Computed values

r2SCAN gives IrGeAs (Pmn2_1, orthorhombic) a rise of the highest Raman-active line for 1% of linear compression of 12.2 cm⁻¹.
r2SCAN gives the (100) face of scandium tin telluride (Sc2SnTe4) (C2/m, monoclinic) a surface energy of 0.1 J/m2.